Computed values

C20H10N2 [P-1] by GW (G0W0 from HSE06) -> calculated smallest valence-to-conduction band gap at the same k-point 2.648 eV
SiGe5N8 [Pm], +1.8% shear strain between [001] and [010] by r²SCAN -> calculated smallest valence-to-conduction band gap at the same k-point 3.012 eV